Calculated properties

HSE06 ΔSCF on r2SCAN geometries run on 4H-SiC (P63mc), B on C's site next to vanadium (V, which isn't a vacancy) on Si's site, 4H polytype, charge 0, on the C site with 4 Si at 1.89 Å and the Si site with 4 C at 1.88 to 1.89 Å, atom: V with 1 B at 1.94 Å and 3 C at 1.94 Å, part of the defect (remark: such values missed their lab check, which had only other elements) finished: core-level V 2p binding-energy shift (relative to vanadium (V, which isn't a vacancy) on Si's site at charge +1) = -1.25 eV